Calculated properties

With r2SCAN, we obtain for MgHg4S5 (P3m1) (-3% uniaxial strain along [1-100]) a volume per atom of 25 Å3/atom.